* FeO (iron monoxide) [#15]: r²SCAN+U mass density 5.67 g/cm3, energy relative to competing phases 93 meV atom⁻¹ [experiment: FeO (wüstite, NaCl type, Fm-3m): density 5.7 g/cm³ (iron-deficient Fe1-xO)]
* KAuHg [Imma]: r2SCAN meta-GGA mass density 9.20 g/cm3, cohesive energy per atom 1.87 eV atom⁻¹, electronic DOS g(EF) 0.176 per eV per atom
* CsLaMn4N4 [#123]: r2SCAN meta-GGA mass density 6.15 g/cm3, energy relative to competing phases 190 meV atom⁻¹, cohesive energy per atom 4.21 eV atom⁻¹, electronic DOS g(EF) 0.40 per eV per atom
* CsFeO2 [#46]: r2SCAN meta-GGA mass density 4.98 g/cm3, cohesive energy per atom 4.54 eV atom⁻¹
* LiThTl [#194]: DFT (PBE) mass density 9.79 g/cm3, energy relative to competing phases 29 meV atom⁻¹, cohesive energy per atom 3.44 eV atom⁻¹, electronic DOS g(EF) 0.99 per eV per atom
* LuIr2Al [#225]: r2SCAN meta-GGA mass density 15.23 g/cm3, cohesive energy per atom 6.46 eV atom⁻¹, electronic DOS g(EF) 0.06 per eV per atom
* ordered Rb0.6Na0.4GdO2 [#2]: r2SCAN meta-GGA mass density 6.16 g/cm3, energy relative to competing phases 53 meV atom⁻¹, cohesive energy per atom 5.49 eV atom⁻¹
* LiBi2OsO6 [#14]: r2SCAN meta-GGA mass density 9.51 g/cm3, energy relative to competing phases 15 meV atom⁻¹, cohesive energy per atom 4.52 eV atom⁻¹
* Rb3BiBr6 [P21/c]: r²SCAN+rVV10 mass density 4.08 g/cm3, energy relative to competing phases 23 meV atom⁻¹, cohesive energy per atom 2.94 eV atom⁻¹ [experiment: Rb3BiBr6 (phase not stated): density 4.19 g/cm³ (single crystal)]
* NaBS2 [R-3c]: r2SCAN meta-GGA mass density 1.98 g/cm3, energy relative to competing phases 3 meV atom⁻¹, cohesive energy per atom 4.20 eV atom⁻¹
* SrBe3O4 [#190]: DFT (PBE) mass density 3.57 g/cm3, energy relative to competing phases -17 meV atom⁻¹, cohesive energy per atom 5.91 eV atom⁻¹
* YPt2Tl [#51]: r2SCAN meta-GGA mass density 13.17 g/cm3, energy relative to competing phases 91 meV atom⁻¹, cohesive energy per atom 5.21 eV atom⁻¹, electronic DOS g(EF) 0.47 per eV per atom
* Sr2CaCd [#123]: r2SCAN meta-GGA mass density 3.30 g/cm3, cohesive energy per atom 1.86 eV atom⁻¹, electronic DOS g(EF) 1.01 per eV per atom
* OsB (osmium monoboride) [#194]: r2SCAN meta-GGA mass density 16.15 g/cm3, cohesive energy per atom 7.06 eV atom⁻¹, electronic DOS g(EF) 0.48 per eV per atom
* Ag2RuTaO6 [#14]: r2SCAN meta-GGA mass density 8.50 g/cm3, energy relative to competing phases 41 meV atom⁻¹, cohesive energy per atom 5.18 eV atom⁻¹, electronic DOS g(EF) 0.08 per eV per atom
* CaVO2 [#166]: r2SCAN meta-GGA mass density 4.46 g/cm3, energy relative to competing phases 27 meV atom⁻¹, cohesive energy per atom 5.83 eV atom⁻¹